Computed values

- gas-phase reaction GaH2(iBu) → GaH2 + iBu: a collision-limit estimate on ωB97M-V//PBE0-D3(BJ) (remark: not checked against measurements) upper-bound log10 k(p→∞) at 200 °C, with k in s⁻¹ -14.2, upper-bound log10 k(p→∞) at 300 °C, with k in s⁻¹ -8.4, upper-bound log10 k(p→∞) at 400 °C, with k in s⁻¹ -4.4
- gas-phase reaction [MgEt2]2 → 2 MgEt2: a collision-limit estimate on CCSD(T)//PBE0-D3(BJ) (remark: not checked against measurements) upper-bound log10 k(p→∞) at 200 °C, with k in s⁻¹ 6.2, upper-bound log10 k(p→∞) at 300 °C, with k in s⁻¹ 8.5, upper-bound log10 k(p→∞) at 400 °C, with k in s⁻¹ 10.1
- gas-phase reaction SbCl2(NH2) → SbCl2 + NH2: a collision-limit estimate on CCSD(T)//PBE0-D3(BJ) (remark: not checked against measurements) upper-bound log10 k(p→∞) at 200 °C, with k in s⁻¹ -13.1, upper-bound log10 k(p→∞) at 300 °C, with k in s⁻¹ -7.8, upper-bound log10 k(p→∞) at 400 °C, with k in s⁻¹ -4.1
- gas-phase reaction [GeMe2]2 → 2 GeMe2: a collision-limit estimate on ωB97M(2)//PBE0-D3(BJ) (remark: not checked against measurements; a structure keeps a stray imaginary mode) upper-bound log10 k(p→∞) at 200 °C, with k in s⁻¹ 1.9, upper-bound log10 k(p→∞) at 300 °C, with k in s⁻¹ 4.8, upper-bound log10 k(p→∞) at 400 °C, with k in s⁻¹ 6.8
- gas-phase reaction MoO2Cl2(thf) → MoO2Cl2 + THF, thf: tetrahydrofuran: a collision-limit estimate on r²SCAN-D4//PBE0-D3(BJ) (remark: not checked against measurements; at the collision or kT/h limit) upper-bound log10 k(p→∞) at 200 °C, with k in s⁻¹ 13.0, upper-bound log10 k(p→∞) at 300 °C, with k in s⁻¹ 13.1
- gas-phase reaction CH3 → CH2 + H: a collision-limit estimate on PBE0-D3(BJ) (remark: not checked against measurements) upper-bound log10 k(p→∞) at 200 °C, with k in s⁻¹ -33.4, upper-bound log10 k(p→∞) at 300 °C, with k in s⁻¹ -24.7, upper-bound log10 k(p→∞) at 400 °C, with k in s⁻¹ -18.5
- gas-phase reaction Sc(Me-amd)3 → Sc(Me-amd)2 + Me-amd, Me-amd: N,N'-dimethylacetamidinato: a collision-limit estimate on ωB97M-V//PBE0-D3(BJ) (remark: not checked against measurements) upper-bound log10 k(p→∞) at 200 °C, with k in s⁻¹ -29.5, upper-bound log10 k(p→∞) at 300 °C, with k in s⁻¹ -20.7, upper-bound log10 k(p→∞) at 400 °C, with k in s⁻¹ -14.6
- gas-phase reaction AlH2(NEtMe) → AlH2 + NEtMe: a collision-limit estimate on PBE0-D3(BJ) (remark: not checked against measurements) upper-bound log10 k(p→∞) at 200 °C, with k in s⁻¹ -22.4, upper-bound log10 k(p→∞) at 300 °C, with k in s⁻¹ -15.2, upper-bound log10 k(p→∞) at 400 °C, with k in s⁻¹ -10.2
- gas-phase reaction AlMe3(OH2) → AlMe3 + H2O: a collision-limit estimate on ωB97M(2)//PBE0-D3(BJ) (remark: not checked against measurements) upper-bound log10 k(p→∞) at 200 °C, with k in s⁻¹ 9.7, upper-bound log10 k(p→∞) at 300 °C, with k in s⁻¹ 10.9, upper-bound log10 k(p→∞) at 400 °C, with k in s⁻¹ 11.6
- gas-phase reaction Ru(allyl)2 → Ru(allyl) + allyl: a collision-limit estimate on ωB97M-V//PBE0-D3(BJ) (remark: not checked against measurements; unsure, as CCSD(T) disagrees; a ground state's spin is unsure) upper-bound log10 k(p→∞) at 200 °C, with k in s⁻¹ -13.5, upper-bound log10 k(p→∞) at 300 °C, with k in s⁻¹ -7.7, upper-bound log10 k(p→∞) at 400 °C, with k in s⁻¹ -3.6
- gas-phase reaction AlMeCl2(OH2) → AlMeCl2 + H2O: a collision-limit estimate on r²SCAN-D4//PBE0-D3(BJ) (remark: not checked against measurements) upper-bound log10 k(p→∞) at 200 °C, with k in s⁻¹ 6.0, upper-bound log10 k(p→∞) at 300 °C, with k in s⁻¹ 7.9, upper-bound log10 k(p→∞) at 400 °C, with k in s⁻¹ 9.2
- gas-phase reaction PtBr → Pt + Br: a collision-limit estimate on ωB97M-V//PBE0-D3(BJ) (remark: not checked against measurements; spin-orbit coupling is treated only roughly; a ground state's spin is unsure; the program warned about an electronic state) upper-bound log10 k(p→∞) at 200 °C, with k in s⁻¹ -12.6, upper-bound log10 k(p→∞) at 300 °C, with k in s⁻¹ -7.8, upper-bound log10 k(p→∞) at 400 °C, with k in s⁻¹ -4.5
- gas-phase reaction TiI(NMe2)3 → Ti(NMe2)3 + I: a collision-limit estimate on PBE0-D3(BJ) (remark: not checked against measurements) upper-bound log10 k(p→∞) at 200 °C, with k in s⁻¹ -19.9, upper-bound log10 k(p→∞) at 300 °C, with k in s⁻¹ -13.4, upper-bound log10 k(p→∞) at 400 °C, with k in s⁻¹ -8.9
- gas-phase reaction InH2(NEt2) → InH2 + NEt2: a collision-limit estimate on ωB97M-V//PBE0-D3(BJ) (remark: not checked against measurements) upper-bound log10 k(p→∞) at 200 °C, with k in s⁻¹ -10.4, upper-bound log10 k(p→∞) at 300 °C, with k in s⁻¹ -5.4, upper-bound log10 k(p→∞) at 400 °C, with k in s⁻¹ -1.9
- the gas-phase reaction Mo(CO)5(SMe2) → Mo(CO)4(SMe2) + CO: a collision-limit estimate on ωB97M(2)//PBE0-D3(BJ) (remark: not checked against measurements) upper-bound log10 k(p→∞) at 200 °C, with k in s⁻¹ 1.0, upper-bound log10 k(p→∞) at 300 °C, with k in s⁻¹ 4.0, upper-bound log10 k(p→∞) at 400 °C, with k in s⁻¹ 6.0
- gas-phase reaction BiMe2I → BiMe2 + I: a collision-limit estimate on ωB97M-V//PBE0-D3(BJ) (remark: not checked against measurements) upper-bound log10 k(p→∞) at 200 °C, with k in s⁻¹ -6.9, upper-bound log10 k(p→∞) at 300 °C, with k in s⁻¹ -2.9, upper-bound log10 k(p→∞) at 400 °C, with k in s⁻¹ -0.1
- gas-phase reaction Rh(EtCp)(chd) → Rh(chd) + EtCp, chd: 1,3-cyclohexadiene: a collision-limit estimate on r²SCAN-D4//PBE0-D3(BJ) (remark: not checked against measurements; a structure keeps a stray imaginary mode) upper-bound log10 k(p→∞) at 200 °C, with k in s⁻¹ -26.9, upper-bound log10 k(p→∞) at 300 °C, with k in s⁻¹ -18.4, upper-bound log10 k(p→∞) at 400 °C, with k in s⁻¹ -12.5
- gas-phase reaction InH2 → InH + H: a collision-limit estimate on PBE0-D3(BJ) (remark: not checked against measurements) upper-bound log10 k(p→∞) at 200 °C, with k in s⁻¹ -0.7, upper-bound log10 k(p→∞) at 300 °C, with k in s⁻¹ 2.1, upper-bound log10 k(p→∞) at 400 °C, with k in s⁻¹ 4.1
- the gas-phase reaction BH2Ph → BH2 + Ph: a collision-limit estimate on r²SCAN-D4//PBE0-D3(BJ) (remark: not checked against measurements) upper-bound log10 k(p→∞) at 200 °C, with k in s⁻¹ -33.4, upper-bound log10 k(p→∞) at 300 °C, with k in s⁻¹ -24.3, upper-bound log10 k(p→∞) at 400 °C, with k in s⁻¹ -17.9
- gas-phase reaction CBr3 → CBr2 + Br: a collision-limit estimate on ωB97M(2)//PBE0-D3(BJ) (remark: not checked against measurements) upper-bound log10 k(p→∞) at 200 °C, with k in s⁻¹ -8.8, upper-bound log10 k(p→∞) at 300 °C, with k in s⁻¹ -4.4, upper-bound log10 k(p→∞) at 400 °C, with k in s⁻¹ -1.4
- gas-phase reaction Si(SiH3)(OMe)3 → Si(SiH3)(OMe)2 + OMe: a collision-limit estimate on r²SCAN-D4//PBE0-D3(BJ) (remark: not checked against measurements) upper-bound log10 k(p→∞) at 200 °C, with k in s⁻¹ -30.9, upper-bound log10 k(p→∞) at 300 °C, with k in s⁻¹ -22.1, upper-bound log10 k(p→∞) at 400 °C, with k in s⁻¹ -15.9
- gas-phase reaction SiF3(OSiMe3) → SiF3 + OSiMe3: a collision-limit estimate on ωB97M(2)//PBE0-D3(BJ) (remark: not checked against measurements) upper-bound log10 k(p→∞) at 200 °C, with k in s⁻¹ -48.1, upper-bound log10 k(p→∞) at 300 °C, with k in s⁻¹ -36.3, upper-bound log10 k(p→∞) at 400 °C, with k in s⁻¹ -28.0
- gas-phase reaction BCl2(NH2) → BCl2 + NH2: a collision-limit estimate on PBE0-D3(BJ) (remark: not checked against measurements) upper-bound log10 k(p→∞) at 200 °C, with k in s⁻¹ -42.2, upper-bound log10 k(p→∞) at 300 °C, with k in s⁻¹ -31.5, upper-bound log10 k(p→∞) at 400 °C, with k in s⁻¹ -24.1
- gas-phase reaction Nb(NtBu)F3 → Nb(NtBu)F2 + F: a collision-limit estimate on ωB97M-V//PBE0-D3(BJ) (remark: not checked against measurements) upper-bound log10 k(p→∞) at 200 °C, with k in s⁻¹ -47.8, upper-bound log10 k(p→∞) at 300 °C, with k in s⁻¹ -36.3, upper-bound log10 k(p→∞) at 400 °C, with k in s⁻¹ -28.3
- gas-phase reaction InFCl2 → InCl2 + F: a collision-limit estimate on r²SCAN-D4//PBE0-D3(BJ) (remark: not checked against measurements) upper-bound log10 k(p→∞) at 200 °C, with k in s⁻¹ -30.6, upper-bound log10 k(p→∞) at 300 °C, with k in s⁻¹ -22.3, upper-bound log10 k(p→∞) at 400 °C, with k in s⁻¹ -16.5
- gas-phase reaction Al(SiCl3)Cl2 → AlCl2 + SiCl3: a collision-limit estimate on CCSD(T)//PBE0-D3(BJ) (remark: not checked against measurements) upper-bound log10 k(p→∞) at 200 °C, with k in s⁻¹ -14.1, upper-bound log10 k(p→∞) at 300 °C, with k in s⁻¹ -8.4, upper-bound log10 k(p→∞) at 400 °C, with k in s⁻¹ -4.4
- gas-phase reaction IrCp(CO)(CNMe) → IrCp(CNMe) + CO, CNMe: methyl isocyanide: a collision-limit estimate on ωB97M(2)//PBE0-D3(BJ) (remark: not checked against measurements; a ground state's spin is unsure) upper-bound log10 k(p→∞) at 200 °C, with k in s⁻¹ -13.9, upper-bound log10 k(p→∞) at 300 °C, with k in s⁻¹ -8.2, upper-bound log10 k(p→∞) at 400 °C, with k in s⁻¹ -4.1
- the gas-phase reaction [In(NH2)3]2 → 2 In(NH2)3: a collision-limit estimate on ωB97M(2)//PBE0-D3(BJ) (remark: not checked against measurements) upper-bound log10 k(p→∞) at 200 °C, with k in s⁻¹ -2.8, upper-bound log10 k(p→∞) at 300 °C, with k in s⁻¹ 1.0, upper-bound log10 k(p→∞) at 400 °C, with k in s⁻¹ 3.8
- the gas-phase reaction Ru(PhEt)(C4H6) → Ru(PhEt) + butadiene, C4H6: butadiene, PhEt: ethylbenzene: a collision-limit estimate on ωB97M(2)//PBE0-D3(BJ) (remark: not checked against measurements; far from the other functionals) upper-bound log10 k(p→∞) at 200 °C, with k in s⁻¹ -23.0, upper-bound log10 k(p→∞) at 300 °C, with k in s⁻¹ -15.3, upper-bound log10 k(p→∞) at 400 °C, with k in s⁻¹ -9.9
- gas-phase reaction [GaCl2(OMe)]2 → 2 GaCl2(OMe): a collision-limit estimate on PBE0-D3(BJ) (remark: not checked against measurements) upper-bound log10 k(p→∞) at 200 °C, with k in s⁻¹ -3.4, upper-bound log10 k(p→∞) at 300 °C, with k in s⁻¹ 0.7, upper-bound log10 k(p→∞) at 400 °C, with k in s⁻¹ 3.7
- gas-phase reaction Cr(dmap)3 → Cr(dmap)2 + dmap, dmap: 1-dimethylamino-2-propoxo: a collision-limit estimate on PBE0-D3(BJ) (remark: not checked against measurements) upper-bound log10 k(p→∞) at 200 °C, with k in s⁻¹ -5.7, upper-bound log10 k(p→∞) at 300 °C, with k in s⁻¹ -0.8, upper-bound log10 k(p→∞) at 400 °C, with k in s⁻¹ 2.6
- gas-phase reaction Zn(dmap)2 → Zn(dmap) + dmap, dmap: 1-dimethylamino-2-propoxo: a collision-limit estimate on ωB97M-V//PBE0-D3(BJ) (remark: not checked against measurements; unsure, as CCSD(T) disagrees) upper-bound log10 k(p→∞) at 200 °C, with k in s⁻¹ -24.5, upper-bound log10 k(p→∞) at 300 °C, with k in s⁻¹ -16.4, upper-bound log10 k(p→∞) at 400 °C, with k in s⁻¹ -10.7